Simulation summary

According to r2SCAN+U, BaNiF5 (Immm) has a net spin moment of 0.00 Bohr magnetons per atom.
At the r2SCAN level, CuP2O6 (C2) (remark: the magnetic order is undecided) shows a highest magnetic moment on any atom of 0.75 Bohr magnetons, a net magnetization of 0.10 T and a ferromagnetic stabilization energy relative to the lowest competing magnetic order of 0.0 meV per magnetic atom.
At the r2SCAN+rVV10 level, monoclinic LaH(CN2) (No. 11) shows an enthalpy of formation of -0.92 eV/atom.
According to r2SCAN+rVV10, triclinic KMnF4 (No. 2) (remark: the magnetic order is undecided) has a net spin moment of 0.00 Bohr magnetons per atom.
At the HSE06 level, C-type Er2Si2O7 (remark: 4f levels left out) shows a calculated band gap E_g of 6.70 eV.
In experiments on La3Al (hexagonal, P63/mmc), the density is 5.971 g/cm³ (X-ray density). At the PBE level, orthorhombic La3Al (No. 63) shows a calculated density of 5.78 g/cm³, an energy above the lowest-energy combination of other phases of 41 meV atom⁻¹, a cohesive energy (E_coh) of 4.20 eV/atom and a total DOS at the Fermi energy of 1.20 per eV per atom.
According to HSE06, NaLaTa2O7 (I-4m2) has a cell volume per atom of 14.7 Å^3/atom.
According to HSE06+D3, orthorhombic NaBiS2 (No. 43) has a cell volume per atom of 22.5 Å^3/atom.